MgSn(BO3)2 (space group R-3), element: O, hole: whole | r2SCAN, with a whole hole | first inflection point of the O K-edge with a full core hole 533.2 eV | position of the lowest-energy peak in the oxygen K-edge X-ray absorption spectrum calculated with a full 1s core hole 535.1 eV | O K-edge XANES first-peak cross section (full core hole) 0.682 Mb | photon energy of the most intense O 1s NEXAFS resonance with a full core hole 542.9 eV
tetragonal DyNbO4, element: O, hole: whole | r2SCAN, with a whole hole | first inflection point of the O K-edge with a full core hole 531.4 eV | position of the lowest-energy peak in the oxygen K-edge X-ray absorption spectrum calculated with a full 1s core hole 531.8 eV | O K-edge XANES first-peak cross section (full core hole) 0.889 Mb | photon energy of the most intense O 1s NEXAFS resonance with a full core hole 533.9 eV
Sm3GaO6 (space group Cmc2_1), element: O, hole: whole | r2SCAN, with a whole hole | first inflection point of the O K-edge with a full core hole 531.7 eV | position of the lowest-energy peak in the oxygen K-edge X-ray absorption spectrum calculated with a full 1s core hole 532.3 eV | O K-edge XANES first-peak cross section (full core hole) 0.871 Mb | photon energy of the most intense O 1s NEXAFS resonance with a full core hole 536.8 eV
Rb2Zn2O3 (space group C2/m), element: O, hole: whole | r2SCAN, with a whole hole | first inflection point of the O K-edge with a full core hole 531.2 eV | position of the lowest-energy peak in the oxygen K-edge X-ray absorption spectrum calculated with a full 1s core hole 532.4 eV | O K-edge XANES first-peak cross section (full core hole) 0.863 Mb | photon energy of the most intense O 1s NEXAFS resonance with a full core hole 535.5 eV
Si2ON2 (space group Cmc21), element: O, hole: whole | r2SCAN, with a whole hole | first inflection point of the O K-edge with a full core hole 535.9 eV | position of the lowest-energy peak in the oxygen K-edge X-ray absorption spectrum calculated with a full 1s core hole 536.4 eV | O K-edge XANES first-peak cross section (full core hole) 1.692 Mb | photon energy of the most intense O 1s NEXAFS resonance with a full core hole 536.4 eV
YAB (YAl3(BO3)4) (space group R32), element: O, hole: whole | r2SCAN, with a whole hole | first inflection point of the O K-edge with a full core hole 534.5 eV | position of the lowest-energy peak in the oxygen K-edge X-ray absorption spectrum calculated with a full 1s core hole 535.0 eV | O K-edge XANES first-peak cross section (full core hole) 0.735 Mb | photon energy of the most intense O 1s NEXAFS resonance with a full core hole 539.7 eV
Ni2Mn3O8 (space group Pmn21), element: O, hole: whole | r2SCAN, with a whole hole | first inflection point of the O K-edge with a full core hole 529.6 eV | position of the lowest-energy peak in the oxygen K-edge X-ray absorption spectrum calculated with a full 1s core hole 530.5 eV | O K-edge XANES first-peak cross section (full core hole) 0.946 Mb | photon energy of the most intense O 1s NEXAFS resonance with a full core hole 543.2 eV
tetragonal spinel MgMn2O4, element: O, hole: whole | r2SCAN, with a whole hole | first inflection point of the O K-edge with a full core hole 530.1 eV | position of the lowest-energy peak in the oxygen K-edge X-ray absorption spectrum calculated with a full 1s core hole 530.6 eV | O K-edge XANES first-peak cross section (full core hole) 0.729 Mb | photon energy of the most intense O 1s NEXAFS resonance with a full core hole 540.6 eV
Ce(AsO4)F (space group Pnma), element: O, hole: whole | r2SCAN, with a whole hole | first inflection point of the O K-edge with a full core hole 529.6 eV | position of the lowest-energy peak in the oxygen K-edge X-ray absorption spectrum calculated with a full 1s core hole 530.0 eV | O K-edge XANES first-peak cross section (full core hole) 0.311 Mb | photon energy of the most intense O 1s NEXAFS resonance with a full core hole 532.3 eV
CaPtO3 (space group Cmcm), element: O, hole: whole | r2SCAN, with a whole hole | first inflection point of the O K-edge with a full core hole 530.3 eV | position of the lowest-energy peak in the oxygen K-edge X-ray absorption spectrum calculated with a full 1s core hole 530.7 eV | O K-edge XANES first-peak cross section (full core hole) 1.446 Mb | photon energy of the most intense O 1s NEXAFS resonance with a full core hole 530.7 eV
Zr4Zn2O (space group C2/m), element: O, hole: whole | r2SCAN, with a whole hole | first inflection point of the O K-edge with a full core hole 532.5 eV | position of the lowest-energy peak in the oxygen K-edge X-ray absorption spectrum calculated with a full 1s core hole 533.2 eV | O K-edge XANES first-peak cross section (full core hole) 1.296 Mb | photon energy of the most intense O 1s NEXAFS resonance with a full core hole 533.2 eV